compound & system & theory & remark & enthalpy at 298 K relative to the separated reactants [kJ/mol] \\
\hline
reactant complex of the gas-phase ligand exchange Ir(EtCp)(cod) + Al(CH3)3 → Ir(CH3)(cod) + Al(EtCp)(CH3)2 & singlet; cod: 1,5-cyclooctadiene & PW6B95-D3(BJ)//ωB97X-D3(BJ) & not checked against measurements & -39.3 \\
intermediate of the gas-phase ligand exchange MoH2Cp2 + AlH3 → MoH3Cp + AlH2Cp & singlet state, old and new bonds both present & PBE0-D3(BJ)//ωB97X-D3(BJ) & not checked against measurements & -6.8 \\
reactant complex of the gas-phase ligand exchange MoH2Cp2 + Al(CH3)3 → MoH2(CH3)Cp + Al(CH3)2Cp & in the singlet electronic state & ωB97M-V//ωB97X-D3(BJ) & not checked against measurements & -71.5 \\
reactant complex of the gas-phase abstraction Cu(dmap)2 + H → Cu(CH3N(CH3)CHCH(CH3)O)(dmap) + H2 & singlet; dmap: 1-dimethylamino-2-propoxide & PW6B95-D3(BJ)//ωB97X-D3(BJ) & not checked against measurements & -67.5 \\
the reactant complex of the gas-phase reaction MoOCl4 + Si(OH)(CH3)(OSiH3)2 → MoO(OSi(CH3)(OSiH3)2)Cl3 + HCl & singlet; second reactant: a molecular model of a silanol beside a methyl; surface modeled: a low-k organosilicate & PBE0-D3(BJ)//ωB97X-D3(BJ) & not checked against measurements & -66.1 \\
intermediate in the gas-phase ligand metathesis Al(CH3)2Cl + AlH3 → AlH(CH3)Cl + AlH2(CH3) & singlet state, old and new bonds both present & ωB97M-V//ωB97X-D3(BJ) & not checked against measurements & -102.9 \\
reactant complex of the gas-phase ligand exchange RhCl(CO)2 + Al(N(CH3)2)3 → Rh(N(CH3)2)(CO)2 + Al(N(CH3)2)2Cl & in the singlet electronic state & ωB97M-V//ωB97X-D3(BJ) & not checked against measurements & -159.8 \\
reactant complex of the gas-phase reaction Al(CH3CH(CH3)O)(CH3)2 + SiH3OH → Al(CH3CH(CH3)O)(OSiH3)(CH3) + CH4 & singlet; second reactant: a molecular model of a lone silanol, in its smallest model; surface modeled: silica & ωB97M-V//ωB97X-D3(BJ) & not checked against measurements & -99.9 \\
reactant complex of the gas-phase protolysis Rh(acac)(cod) + CH3OH → Rh(CH3O)(cod) + Hacac & singlet; Hacac: acetylacetone (enol), acac: acetylacetonate, cod: 1,5-cyclooctadiene & PBE0-D3(BJ)//ωB97X-D3(BJ) & not checked against measurements & -27.2 \\
the reactant complex of the gas-phase ligand exchange Rh(cod)Cp + AlH3 → RhH(cod) + AlH2Cp & singlet; cod: 1,5-cyclooctadiene & r2SCAN-D4//ωB97X-D3(BJ) & not checked against measurements & -52.4 \\
product complex of the gas-phase reaction Hf(CH3CH(CH3)O)4 + SiH3OH → Hf(CH3CH(CH3)O)3(OSiH3) + CH3CH(CH3)OH & singlet; second reactant: a molecular model of a lone silanol, in its smallest model; surface modeled: silica & PW6B95-D3(BJ)//ωB97X-D3(BJ) & not checked against measurements & -85.4 \\
post-reactive complex for Hf(CH3O)4 + SiH4 → Hf(CH3O)3(SiH3) + CH3OH (silylation, gas phase) & in the singlet electronic state & r2SCAN-D4//ωB97X-D3(BJ) & not checked against measurements & 100.7 \\
product complex of the gas-phase reaction SiCl3(CH2CH2CH3) + Si(OH)(NH2)3 → Si(NH2)3(OSiCl2(CH2CH2CH3)) + HCl & singlet; second reactant: a molecular model of a silanol on nitride; surface modeled: silicon nitride & r2SCAN-D4//ωB97X-D3(BJ) & not checked against measurements & -88.5 \\
intermediate in the gas-phase ligand metathesis TaF5 + AlH(CH3)2 → TaHF4 + Al(CH3)2F & singlet state, old and new bonds both present & ωB97M-V//ωB97X-D3(BJ) & not checked against measurements & -139.6 \\
post-reaction complex of the ligand exchange MoCl4 + AlH3 → MoHCl3 + AlH2Cl in the gas phase & total spin 1 & PBE0-D3(BJ)//ωB97X-D3(BJ) & not checked against measurements & -169.7 \\
initial complex formed by AlCl3 and SiHCl3 en route to Al(SiCl3)Cl2 and HCl via gas-phase silylation & in the singlet electronic state & ωB97M-V//ωB97X-D3(BJ) & not checked against measurements & -36.6 \\